{"formula": "gas-phase DEA channel Ru(NH₂)₃ + e⁻ → Ru(NH₂)₂ + NH₂⁻", "xc": "r2SCAN-D4//ωB97X-D3(BJ)", "remark": "not checked against measurements; a ground state's spin is unsure", "thermochemical threshold energy at 0 K [eV]": 2.76}
{"formula": "initially uncovered monoclinic-phase ZrO₂ (-111) facet following adsorption of 5.3 HF per square nanometre", "case": "1.33 nm² slab cell", "xc": "r2SCAN+rVV10", "remark": "a rebuilt layer, which a real surface needn't reach", "number of broken back bonds in the cell": 5}
{"formula": "(2×1) Si(001) with H termination everywhere else", "case": "band of the rock of SiH3 bonded to Ge (2 modes per cell) at the reacting site after the step Si2H6(g) → SiH3* + SiH3* (at neighbouring atoms of two dimers in one row (bare Si and bare Ge)), 2.4 nm² per periodic cell", "xc": "GGA-PBEsol", "remark": "not checked against measurements; the product may have lower forms; rough, from few k-points", "infrared intensity (per cell, summed over both in-plane directions) [km/mol]": 22}
{"formula": "bimolecular surface reaction of AlH₃Cl and MoOCl₂ adsorbates to MoHOCl₂ and AlH₂Cl adsorbates on the (110) face of molybdenum", "xc": "r2SCAN+rVV10//rev-vdW-DF2", "remark": "this method puts whole depositions too far uphill; a bond is so stretched that an adsorbate may be little more than its pieces; a pose with a barely broken bond is lower", "reaction energy (each species adsorbed separately) [eV]": -0.47}